Compound; Symmetry; Functional; Density of states at the Fermi energy including spin-orbit interaction [per eV per atom]
CaPdAu3; Cmcm; DFT-r2SCAN; 0.35
Pt4Pd4Fe; I4/mmm; DFT-r2SCAN; 0.78